DFT results

third TS of the aqueous Si(OH)F2-OSiH3 + HF reaction (Si-O bond-breaking pathway, cluster model of SiO2), 3 further explicit waters, etchant at 1 mol/L, associative path; at this point: Si-O breaks | ωB97M-V/SMD//B3LYP-D4 | Wiberg bond order (WBO) of the silicon–oxygen bond to the leaving group: 0.14 | IAO partial charge of the central Si: 2.08 e | charge of the departing O atom in the intrinsic atomic orbital basis: -0.89 e
InGaZnO4 (P2/m), S on O's site, with its cations ordered, on the O site with 1 Ga + 3 In neighbours at a mean 2.15 Å, net spin 1 μB at charge +1 and 0 μB at charge 0, in a metastable form at charge +1 | DD-r²SCAN + one-dimensional multiphonon theory with HSE06 coupling (remark: one charge is never the lowest (negative U); the carrier changes its orbital on the way; other routes probably dominate; such values missed their lab check badly, and real capture can be far faster) | electron-capture cross section of the +1 charge state at 300 K, direct multiphonon process: 3.4e-23 cm²
Co (P63/mmc, #194), N atoms dispersed at random in the lattice interstices, 6.2 per 100 host sites, ferromagnetic initial configuration | DFT-PBEsol | site-averaged absolute magnetic moment: 1.38 μB | max. abs. site magnetic moment: 1.75 μB
amorphous Al2O3 with 7.2 OH per nm², reaction O-H* + MoOCl4 → O-MoOCl3* + HCl at a full inhibitor layer of acetylacetone (enol) (bound by Hacac + OH* → C5H7O2* + H2O; 3.6 per nm²), 1.11 nm² cell | optB88-vdW//r²SCAN+rVV10 (remark: not checked against measurements; from a constrained structure, not a true saddle; one patch of a glass that a learned potential made; the slab has a lower form) | apparent barrier (transition state vs. separated reactants): 1.01 eV | ΔE‡ shift of the TS level by the inhibitor (inhibited − uninhibited, best site on each): 2.21 eV
ordered Hf0.5Zr0.5O2 (Pc, #7), Si–O defect pair (Si_Hf–O_i), polar orthorhombic phase, Hf and Zr in alternate (001) planes, charge +2, on the O site with 2 Hf at 2.13 to 2.25 Å and 2 Zr at 2.13 to 2.26 Å, atom: O with 1 O at 1.47 Å, 1 Si at 1.74 Å, 1 Zr at 2.44 Å and 1 Hf at 2.89 Å, part of the defect | DFT-r2SCAN | O Bader charge q (ground state): -0.82 e
Pca2₁ HfO2 with 3.12% Sr on cation sites, compensated by vacancies on 1.56% of O sites, fully relaxed, one Hf31SrO63 special quasirandom structure (SQS), single-domain, x_1 along the long axis and x_3 along P, with P referenced to fluorite | r²SCAN+rVV10 | clamped-ion e33: 0.58 C/m² | ionic contribution to the piezoelectric coefficient e33: -1.97 C/m² | clamped-ion elastic stiffness C33: 441 GPa
gaseous AlMe(OMe), name: methoxo(methyl)aluminium | ωB97M-V//ωB97X-D3(BJ) (remark: not checked against measurements) | vertical ionisation energy (VIE): 7.16 eV | adiabatic ionization potential: 6.25 eV | EA_vert: 0.81 eV | EA_adiab: 1.15 eV | vertical detachment energy of the anion: 1.38 eV
gaseous RhMe(CO)⁻, doublet, anion of: carbonyl(methyl)rhodium | ωB97X-D3(BJ) | minimum Rh–C distance between central atom and ligand: 1.824 angstrom | longest Rh–C distance from the central atom to a ligand: 2.166 angstrom | θ(C–Rh–C): 179 °
gaseous CrS, name: chromium monosulfide | ωB97M-V//ωB97X-D3(BJ) (remark: spin-contaminated) | change in cation energy upon geometry optimization from the neutral structure: -0.01 eV | energy change of the anion on relaxation from the neutral geometry: 0.00 eV
H2O uptake by the [VO2Cl2]⁻ anion in aqueous solution yielding the [VO2Cl2(OH)]²⁻ dianion and H⁺ | r²SCAN-D4/SMD//B3LYP-D4 with 12 explicit outer waters (remark: the same calculation in ωB97M-V/SMD missed its lab check; the method's mean absolute error on like measurements is 2.6 log units) | dissociation constant (pKa, 25 °C): 5.2
4H-SiC, As–vacancy defect pair (As_Si–V_C), 4H polytype, charge 0, spin 1/2, on the hexagonal site of Si and the quasi-cubic site of C, about Cs symmetry, nucleus: Si with 3 C at 1.88 Å, with the most spin | DFT-HSE06 (remark: the isotropic part lacks core polarization) | Fermi-contact hyperfine coupling a for silicon-29: -421 MHz | anisotropic HF interaction constant b for ²⁹Si (defined by A∥ = a + 2b): -50.7 MHz
hydroxylated (101) surface of α-cristobalite SiO2, 4.9 OH nm⁻², all single silanols, reaction Hf-O-H* + LaCp3 → Hf-O-La(C5H5)2* + CpH (next cycle's ligand exchange; following O-H* + HfCl4 → O-HfCl3* + HCl and then O-HfCl3* + H2O → O-HfCl2(OH)* + HCl and then O-HfCl2(OH)* + H2O → O-HfCl(OH)2* + HCl and then O-HfCl(OH)2* + H2O → O-Hf(OH)3* + HCl; the grafted Hf is bonded to one O and one OH of the surface), 1.63 nm² surface cell | r²SCAN+rVV10 (remark: not checked against measurements) | adsorption energy of the reactant before it reacts (negative values mean binding): -1.52 eV | E(separated products) − E(separated reactants): -0.28 eV | overall reaction energy at the best site found, separated reactants to separated products: -0.67 eV | energy of the adsorbed products relative to the separated reactants, before desorption: -1.36 eV | desorption energy of the volatile product: 1.08 eV
slab model of the tetragonal HfO2 (001) surface (P42/nmc, free-standing, 6 cation layers), planes indexed in a 3.6 × 3.6 × 5.2 Å lattice, strained by -3% along both in-plane axes, bare surfaces | r²SCAN on r²SCAN+rVV10 geometries (remark: not checked against measurements) | surface formation energy (mean of both faces, relative to the equally strained crystal): 1.38 J m-2 | E_rel (ref. bulk m-phase, P21/c, at zero strain): 628.5 meV per cation | bulk energy difference ΔE (equally strained parent crystal minus unstrained monoclinic P21/c): 286.5 meV per cation | absolute value of the vacuum-level discontinuity across the film: 0.00 eV
gas-phase dissociation 2-C5F8⁻ → CF3CFCCCF3 + F⁻, parent molecule: octafluoro-2-pentyne | ωB97M-V//ωB97X-D3(BJ) (remark: not checked against measurements) | D(0 K): 2.13 eV
gas-phase reaction B(NEtMe)3 + NH3 → B(NH2)(NEtMe)2 + HNEtMe | ωB97M(2)//PBE0-D3(BJ) (remark: not checked against measurements; the barrier from the reactants' complex may be much higher) | single-step enthalpy barrier at 298 K from separated reactants: 121.0 kJ mol⁻¹
Y/F co-substituted polar orthorhombic ZrO2, Y at 12.5% of the cation sublattice and F at 6.25% of the anion sublattice, stress-free, Zr28Y4O60F4 SQS supercell, one configuration | r²SCAN+rVV10 | mean BEC of Y: 4.00 e | mean BEC of Zr: 5.30 e | mean BEC of O: -2.64 e | mean BEC of F: -1.54 e
decomposition of surface-bound SiHOC(CH3)(CHC(CH3)(O)) to adsorbed acetylacetonate and adsorbed SiH on rhodium (211), acac: acetylacetonate | RPBE//rev-vdW-DF2 (remark: not checked against measurements; a bond is so stretched that an adsorbate may be little more than its pieces) | ΔE of reaction with adsorbates at infinite separation: -0.77 eV
amorphous Ga-Zn-O with Ga:Zn = 1:2, O atom (bonded to 3 Ga; 3.37 Å from the defect) at an O vacancy holding two H (charge +2; as one H on metal and a hydroxyl; the missing O was bonded to 1 Ga and 3 Zn; nearest metals Ga at 1.9 Å, Zn at 1.9 Å, Zn at 2.1 Å, Zn at 2.8 Å and Zn at 3.3 Å) | HSE06 on r²SCAN geometries (remark: such values missed their lab check; a learned potential made the glass) | ¹⁷O NMR quadrupolar coupling parameter C_Q: 5.42 MHz
conversion of Mo(PF3)6(g) + 2 SiCl4(g) + 4 H2(g) into MoSi2(s) + 6 PF3(g) + 8 HCl(g) | ωB97M(2) with measured sublimation enthalpies and rev-vdW-DF2's formation energy of the solid (remark: the same calculation in ωB97M-V missed its lab check) | ΔH_298K for the reaction: 7.49 eV
bare Au(111) surface, ordered monolayer of the phosphonic acid C10H6F17O3P (R-PO(OH)2 → RPO3H* + ½ H2, R = 1H,1H,2H,2H-perfluorodecyl), 3.43 molecules/nm², 1 per cell | optB88-vdW on rev-vdW-DF2 geometries (remark: not checked against measurements; noisy by about 0.05 eV; without the herringbone reconstruction) | surface work function prior to functionalisation: 5.48 eV
reaction HF* → F* + H* on Mo/N-terminated β-Mo2N(001) | r²SCAN+rVV10//rev-vdW-DF2 (remark: not checked against measurements) | ΔE of reaction with adsorbates at infinite separation: -1.52 eV
AlN(0001) with NH2 and NH3 coadsorbed on first-layer Al at fractional coverages of 0.75 and 0.25, respectively, etch step *Al + *NH2 + HF(g) + H2O(g) → *Al-F + H2O(g) + NH3(g) (HF turning NH2 into NH3, with H2O as the proton's relay), 1.00 nm² surface cell | RPBE//r²SCAN+rVV10 (remark: not checked against measurements; the polar slab has an unscreened field) | energy of co-adsorption of both molecules prior to reaction (exothermic negative): -0.48 eV | net energy change from isolated reactants to isolated products: -1.95 eV | reaction energy before product desorption (relative to isolated reactants): 1.34 eV
carbon-bridged OSG (SiCOH) with bridging CH2:O = 1:3 (model Si32C16O48H32), one triplet O2 molecule, at the bottleneck of one cell, ring of 7 Si, 1 C and 6 O atoms, centered 2.02 Å from the nearest atom of the unperturbed glass, shortest contact O–H 2.19 Å | rev-vdW-DF2 on r²SCAN+rVV10 geometries (remark: not checked against measurements; the glass is a bond-switching model; the search can miss sites where the gas takes an electron or reacts) | permeation energy barrier ΔE_perm (top of the easiest pathway through the glass, with the free gas as zero): 0.95 eV | diffusion activation energy E_D (maximum along the most favourable pathway through the glass, measured from the most stable site): 1.19 eV
in-plane diffusion of the Al self-interstitial at the Σ5 (310)[001] symmetric tilt GB of CsCl-type NiAl | DFT-r2SCAN (remark: not checked against measurements; a path might leave an antisite behind; may depend on the cell's width) | energy barrier to migration along [1-30]: 2.73 eV
Al-doped t-Hf0.5Zr0.5O2 (P42/nmc) with 6.25% cation substitution, 1.56% charge-compensating and 3.12% uncompensated O vacancies per O site, stress-free, Hf15Zr15Al2O61 SQS supercell, one configuration | r²SCAN+rVV10 | density: 8.027 g/cc
gaseous BN, name: boron mononitride | CCSD(T)//ωB97X-D3(BJ) (remark: not checked against measurements) | vertical ionisation energy (VIE): 11.66 eV | EA_vert: 3.12 eV | vertical detachment energy of the anion: 3.22 eV
single O atom inserted into amorphous TaC, highest transition state along the easiest infinite diffusion path in a single cell, Ta neighbor distances 1.95/1.96/1.99 Å, no ZPVE | DFT-r2SCAN (remark: not checked against measurements; for H in metallic glasses such barriers are mostly above the measured ones; a learned potential made the glass) | E_a,perm (per atom, vs. triplet O2 gas): -0.09 eV
diamond cubic Si (Fd-3m), interstitial Tc, charge +1, atom: Si with 4 Si at 2.33 to 2.40 Å and 1 Tc at 2.43 Å, 2.4 Å from the defect | PBEsol ΔSCF on r²SCAN geometries (remark: such values missed their lab check; one k-point can split like atoms by about 0.3 eV; the frozen core may make Si's shifts 10 to 20% too large) | Si 2p binding energy shift with respect to the pristine bulk: 0.54 eV
NbO(H3SiO4)(OH)3(H2O)⁻ (aq), distorted octahedral, singlet, ligand bound by 1 O, protonated at O ×3; ligand, in any protonation state: silicate | ωB97M-V/SMD//B3LYP-D4 with no outer waters | HOMO energy: -10.325 eV | energy of the lowest unoccupied molecular orbital (which may be diffuse): 0.650 eV | ΔG_solv (implicit solvent): -349.6 kJ mol⁻¹ | total dipole moment (COM origin): 10.96 D
bare RuAl(110) following hydrogen adsorption, 23.9 × 10¹⁴ cm⁻² H added, reaction 1/2 H2(g) → H(surface), 1.00 nm² surface cell | rev-vdW-DF2//r²SCAN+rVV10 (remark: r2SCAN+rVV10 missed its lab check; r2SCAN+rVV10's magnetism here may be an artefact) | mean ΔE_rxn from zero up to this coverage: -0.41 eV | mean ΔE_rxn from 16.0 nm⁻² up to this coverage: -0.18 eV
clean Cu(111) surface, reaction Hf(NMe2)4 → C8H23HfN4* + H* (by C-H scission; Hf(NMe2)4 = tetrakis(dimethylamido)hafnium) at a full inhibitor layer of butanethiol (bound by BuSH → C4H9S* + ½ H2; 6.1 per nm²), less one molecule per cell,, 1.48 nm² supercell | r²SCAN+rVV10 (remark: not checked against measurements; a higher saddle may lie on the way) | apparent barrier (transition state vs. separated reactants): 2.40 eV | E_TS − E_IS, with the adsorbed state as initial state (IS): 3.10 eV
a C dangling bond (backed by three Si) near the interface of SiO2 on the polar faces of 4H-SiC (model 2), 0.8 Å into the 4H-SiC from interface 2, the C face, (000-1), of 4H-SiC against SiO2, total charge 0, reaction: C• + H2 → C-H + H | DFT-r2SCAN (remark: one path at one site in one model; the same calculation in HSE06 missed its lab check) | forward reaction barrier: 0.42 eV | reverse barrier: 0.34 eV | reaction energy, ΔE: 0.08 eV